Computed values

According to MACE-MPA-0 (machine-learned potential), Li5AsO in F-43m, No. 216 (remark: without LO-TO splitting) has a highest phonon wavenumber at q = 0 (without LO–TO splitting) of 812 cm-1.
At the optB86b-vdW level, CoZnOTe in R3m, No. 160 (biaxially strained by +1% in the (0001) plane, cell otherwise fixed) shows a theoretical band gap of 0.00 eV.
Experimentally, B (amorphous) has a smallest direct gap of 1.38 eV (film, from spectral dependence of imaginary permittivity, optical constants). According to hybrid DFT (HSE06), alpha-elemental boron has a theoretical lowest direct band-gap energy E_dir of 2.377 eV.
In the lab, Ag (Fm-3m) shows a longitudinal speed of sound of 3.63 km/s (ultrasonic), a transverse speed of sound of 1690 m/s (fcc) and a Debye temperature of 226 K (from elastic constants, T to 0 K). According to SevenNet-0 (machine-learned potential), 3C-metallic silver has a v_L (polycrystal) of 3.364 km/s, a transverse sound velocity v_t of the polycrystalline aggregate of 1.261 km/s and a Debye characteristic temperature from elastic data of 162.3 K.
According to DFT (r2SCAN), NiZnSe2 in R-3m (-2.4% biaxial strain in the (0001) plane, other dimensions held) has an average DOS within approximately ±0.2 eV of the Fermi level of 0.596 states/eV per atom, an average band velocity magnitude at E_F of 5.119 10⁵ m/s, an E_strain of 14.11 meV per atom and a mean in-plane normal stress in the tension-positive convention of -5.926 GPa.
At the GFN1-xTB (tight binding) level, ordered W0.75Mo0.25SSe in P3m1, No. 156 shows an effective mass of electrons of 1.01 mₑ.
At the MACE-MPA-0 (machine-learned potential) level, RhCoAl2 in P4/mmm, No. 123 shows a lowest optical phonon frequency at Γ (imaginary shown as negative) of 143.9 cm-1.
According to MS2, WMoSeTe3 in P3m1 (remark: doubtful: it includes the strain energy of another functional's geometry) has a formation energy from the elements of -0.28 eV per atom.
According to revPBE+D3(BJ), a nanosheet of AlBP2 has an electron affinity (EA) of 3.42 eV.
At the GFN1-xTB (tight binding) level, GaAl2As3 in I-4m2, No. 119 ((001) biaxial strain, ε = -2%) shows an average volume per atom of 22.0 Å^3/atom.
According to GFN1-xTB (tight binding), delta-titanium(III) nitride (P = 9 GPa) (remark: without LO-TO splitting) has a highest phonon wavenumber at q = 0 (without LO–TO splitting) of 316 cm-1.
In the lab, unstrained MoN (WC type, P-6m2) shows a = 2.86, c = 2.804 Å. In the lab, unstrained MoN (hexagonal) shows a density of 9.18 g/cm³ (theoretical density). According to DFT (PBEsol), WC-type molybdenum mononitride ((0001) biaxial strain, ε = +3%) has a unit cell dimension a of 2.931 Å, a unit cell dimension c of 2.777 Å, a ρ_calc of 8.836 g cm⁻³, an average nearest-neighbor distance ⟨d_NN⟩ of 2.189 Å, a minimum first-shell coordination distance d_min of N of 2.189 Å and a longest N bond length in the first coordination shell of 2.189 Å.
At the DFT (PBEsol) level, Li3BiS3 in R3c (at 15 GPa) shows a volumetric change of -24.43 %.
At the DFT (PBEsol) level, TiWCN in Cm, No. 8 shows a ρ_calc of 10.81 g cm⁻³, an average nearest-neighbor distance ⟨d_NN⟩ of 2.103 Å, a unit cell dimension a of 13.27 Å, a unit-cell parameter b of 3.024 Å, a unit cell dimension c of 6.077 Å and a lattice parameter β (conventional cell) of 102.9 degrees.
According to mBJ, Na3LiS4 in P-3m1 (+1.2% biaxial strain in the (0001) plane) has a theoretical band gap of 2.62 eV.
According to hybrid DFT (HSE06), a nanosheet of ordered Zr0.25Ti0.75S2 has a valence band maximum below the vacuum level of 6.44 eV.